First-principles data

Within LDA, a (11-20)-oriented film of intermetallic HfSn (thickness of about 8 Å, with substitution of the outermost Hf by Rh) is found to have an electron work function of 4.52 eV. Within rVV10, a neutral Te-on-Sb antisite (Te_Sb) (site 2 of 2) in GeGa2Sb2Te7 (P3m1) (36-atom host supercell) is found to have an average DOS within approximately ±0.4 eV of the Fermi level of 0.438 states/eV per atom. A neutral Mg monovacancy (V_Mg) in ordered Mg0.25Zn0.75O (Amm2) (32-atom host supercell) was studied in PBEsol, where its mean outward displacement of first-shell atoms from the defect site equals 0.206 Å and its displacement d_max of the most displaced host atom equals 0.252 Å. Ge substituting for P in AlGa3P4 (P-42m) (under +2.4% of biaxial strain in the (001) plane, 1 in 16) was studied in PBEsol, where its lattice parameter a equals 5.576 Å, its lattice parameter c equals 5.349 Å, its ⟨dNN⟩ (dopant site, 4-fold coordination) equals 2.423 Å and its relative change in volume per atom equals 0.444 %. Within PBE, the (010) facet of magnesium cadmium zinc telluride (MgCd2ZnTe4) (Cm) (t_film = 11.5 Å) is found to have a calculated minimum direct energy gap of 1.564 eV. Within r2SCAN, Bi2O2Se (I4/mmm) is found to have a calculated band gap Eg of 0.82 eV. Within PBE, the (100) surface of α-PbO2-type GeO2 (Pbcn) (6.5 Å film) is found to have a CBM depth below vacuum of 6.28 eV. TaNb3N4 (Imm2) was studied in PET-MAD-S 1.6 (machine-learned potential) (remark: without LO-TO splitting), where its highest phonon wavenumber at q = 0 (without LO–TO splitting) equals 774 cm-1. Within PBE, a neutral Co monovacancy (V_Co) in cubic Laves phase NbCo2 (24-atom host supercell) (remark: doubtful) is found to have a M_tot per cell of 0.029 μ_B and a maximum local spin moment of 0.004 μ_B. Within PBEsol, a Si-for-Al substitution (Si_Al) in Sc4InAl2GaN8 (P2/m) (on 1 of 4 sublattice sites) (remark: doubtful: the cells may differ in a second way, such as a distortion that only some of them made, so their differences needn't come from the stated change) is found to have a ⟨dNN⟩ (dopant site, 6-fold coordination) of 2.035 Å. A neutral interstitial Li atom (Li_i) in barium zirconium tin oxide (Ba3ZrSn2O9) (P4/mmm) (30-atom supercell, referenced to the pure elements) was studied in PBEsol, where its formation energy E_f equals 0.94 eV. Within PBE, the (11-20) facet of GeSiCSn (R3m) (t_film = 3.8 Å) is found to have an ionization energy of 4.86 eV. Within PBE, the (100) facet of tungsten titanium oxide (WTiO4) (Imm2) (t_film = 4.0 Å) is found to have an average nearest-neighbor distance ⟨dNN⟩ of 1.855 Å, a distance between the top and bottom atomic planes of the slab of 2.412 Å and a minimum nearest-neighbour distance of 1.845 Å. A neutral S monovacancy (V_S) (site 2 of 2) in a sheet of Zr2S2SeTe (36-atom supercell, referenced to the pure elements) was studied in BLYP (remark: doubtful: it includes the strain energy of another functional's geometry), where its formation energy E_f equals 3.29 eV. Within PBE+D3(BJ), a sheet of 3R-NbS2 (R3m) (1 layer) is found to have an average nearest-neighbor distance ⟨dNN⟩ of 2.471 Å, an out-of-plane distance between the outermost atoms of 3.132 Å and a lattice parameter a of 3.311 Å. Within RPBE, an atomically thin sheet of platinum zirconium tin selenide (PtZrSnSe6) is found to have a CBM depth below vacuum of 4.74 eV.